Simulation summary

CsAuI2Cl2 (space group P2_1/c) | r2SCAN+rVV10 | quadrupole coupling size (Au) 134 MHz | highest NQR line (Au) 69.4 MHz
La2Pt3AuAs4 (space group P-4m2) | r²SCAN | quadrupole coupling size (Au) 66.3 MHz | highest NQR line (Au) 33.1 MHz